[Boltzmann equation in r²SCAN+U] monoclinic Cu₂GeNiO₄ (P2/m, No. 10), temperature: 300 (remark: without scattering by spins): isotropically averaged lattice contribution to the thermal conductivity at 300 K (DFT+U, r2SCAN functional) = 25.6 W/m·K, lattice thermal conductivity along the least conductive direction at 300 K (BTE, r2SCAN+U) = 16.87 W/m·K, κL,max/κL,min at 300 K from the r²SCAN+U phonon BTE = 2.38
[hybrid DFT (HSE06)] trigonal B₉Br₈N₉Ni₄ (P3m1, No. 156): calculated band gap Eg = 2.58 eV